Computed values

Formula & Space group & Case & Theory & Remark & Result & measured \\
\hline
CuInSnGeAs4 & Pc & - & r2SCAN meta-GGA & - & cell volume per atom 25 Å³/atom & - \\
CaSrS2 & Pmmn, #59 & - & AFQMC on cohesion (against r²SCAN) & - & auxiliary-field quantum Monte Carlo correction to the cohesive energy -0.04 eV/atom & - \\
Zn2VHf & P-4m2, #115 & - & r2SCAN meta-GGA & - & cell volume per atom 16 Å³/atom & - \\
In2W3Ti5 & Pmmm, #47 & - & r2SCAN meta-GGA & - & ρ 9.91 g/cm3; decomposition energy (negative if stable) 40 meV atom⁻¹; energy of cohesion 5.36 eV/atom; density of states at the Fermi energy 0.74 per eV per atom & - \\
VO2(M) & - & u: 3.6, j: 0.75, bands: r2scan, kelvin: 600 & r²SCAN+DMFT on the frontier bands at 600 K with U = 3.6 eV and J = 0.75 eV, paramagnetic & - & long-lived local moment along one axis from paramagnetic DMFT on the frontier bands 1 Bohr magnetons & - \\
MgC & P4/mmm & - & r²SCAN+rVV10 & - & cell volume per atom 14 Å³/atom & - \\
Ru3TiB2 & P3m1, #156 & - & r2SCAN meta-GGA & - & net magnetic moment μ 0.0 μB/atom & - \\
LiRbCl2 & Cmcm, #63 & - & r²SCAN0 & - & cell volume per atom 27 Å³/atom & - \\
RuV2O6 & Pbcn & - & r²SCAN+U & - & maximum atomic magnetic moment μ_max 1.06 Bohr magnetons; saturation magnetisation μ_0M_s 0.00 T; absolute spin polarisation at the Fermi level 100 %; FM stabilisation energy against the most favourable competing order -39 meV per magnetic atom & - \\
SnMg3O5 & C2/m, #12 & - & r2SCAN meta-GGA & - & ρ 4.59 g/cm3; energy of cohesion 5.04 eV/atom & - \\
AlY3Sb4 & Pmn21, #31 & - & r²SCAN+rVV10 & - & ρ 5.41 g/cm3; decomposition energy (negative if stable) 88 meV atom⁻¹; energy of cohesion 4.52 eV/atom; density of states at the Fermi energy 0.15 per eV per atom & - \\
ZnMgSe2 & Pmn21, #31 & - & r²SCAN+rVV10 & - & heat of formation -1.1 eV/atom & - \\
FeNiHTeO6 & P21, #4 & - & r²SCAN+U & - & calculated smallest valence-to-conduction band separation at the same k-point 2.50 eV & - \\
Bi2Au2SrCs2 & I41/amd, #141 & - & r²SCAN+rVV10 & - & net magnetic moment μ 0.0 μB/atom & - \\
Bi & P-3m1, #164 & - & r²SCAN+rVV10 & - & ρ 9.12 g/cm3; decomposition energy (negative if stable) 61 meV atom⁻¹; energy of cohesion 2.49 eV/atom; density of states at the Fermi energy 0.19 per eV per atom & Bi (A7, R-3m): density = 9.8 g/cm³ (293 K); Bi (R-3m): cohesive energy = 2.15 eV per atom \\
AuScSi & F-43m, #216 & - & r2SCAN meta-GGA & - & G 52 GPa; Young's modulus E 135 GPa & - \\
Al4PtRh3 & P4/mmm, #123 & - & derived from r²SCAN and from the RPA on formation and cohesion (on r²SCAN's orbitals) & - & volumetric heat of formation (RPA, exothermic positive) 12.61 kJ/cm³ & - \\
Ti5CO5 & C2/m & - & r²SCAN+rVV10 & - & net magnetic moment μ 0.0 μB/atom & - \\
GaFe2MnN4 & I-4, #82 & - & r2SCAN meta-GGA & - & ρ 5.41 g/cm3; energy of cohesion 4.59 eV/atom; density of states at the Fermi energy 0.213 per eV per atom & - \\
Na4WSe4S & P21/c & - & r2SCAN meta-GGA & - & cell volume per atom 27 Å³/atom & - \\
Cu7MgRh6O14 & P-1 & - & r2SCAN meta-GGA & - & ρ 6.70 g/cm3; decomposition energy (negative if stable) -5 meV atom⁻¹; energy of cohesion 4.58 eV/atom; density of states at the Fermi energy 0.38 per eV per atom & - \\
Ge5OSe4 & P-3, #147 & - & r2SCAN meta-GGA & - & ρ 4.89 g/cm3; decomposition energy (negative if stable) 42 meV atom⁻¹; energy of cohesion 3.66 eV/atom & - \\
C14 HfFe2 & P63/mmc & - & r2SCAN meta-GGA & - & anisotropy field μ0H_A (self-consistent r2SCAN) -1.3 T; κ (magnetic hardness, r2SCAN, self-consistent) 0.00; upper bound on (BH)_max from self-consistent r2SCAN 0 kJ/m³; magnetization μ_0M (r2SCAN) 0.98 T & - \\
CuWNO6 & P21/c & - & r²SCAN+rVV10 & - & maximum atomic magnetic moment μ_max 0.68 Bohr magnetons; saturation magnetisation μ_0M_s 0.03 T; FM stabilisation energy against the most favourable competing order -2 meV per magnetic atom & - \\
(105)-oriented ThCr2Si2-type Co2SrSi2 surface & - & no spin & r2SCAN meta-GGA & - & E_surf 1.4 J/m² & - \\
Ga2PtCoO6 & Pbam, #55 & - & r²SCAN+U & - & ρ 7.59 g/cm3; decomposition energy (negative if stable) 22 meV atom⁻¹ & - \\
InZnLa2 & Fm-3m, #225 & - & r2SCAN meta-GGA & - & cell volume per atom 29 Å³/atom & - \\
Mn11Nb2Hf6 & P-6m2, #187 & - & r2SCAN meta-GGA & the magnetic order is undecided & net magnetic moment μ 0.1 μB/atom & - \\
In5Gd3S12 & P3m1, #156 & - & r2SCAN meta-GGA & - & ρ 4.56 g/cm3; decomposition energy (negative if stable) 58 meV atom⁻¹; energy of cohesion 4.28 eV/atom & - \\
RuGa2OS2 & P21/c, #14 & - & r²SCAN+rVV10 & - & ρ 5.23 g/cm3; decomposition energy (negative if stable) 276 meV atom⁻¹; energy of cohesion 4.44 eV/atom; density of states at the Fermi energy 0.23 per eV per atom & - \\
Sr2RhO5 & P212121 & - & r2SCAN meta-GGA & - & heat of formation -1.9 eV/atom & - \\
InTi2RuO5 & P21/m & - & r²SCAN+U & - & cell volume per atom 13 Å³/atom & - \\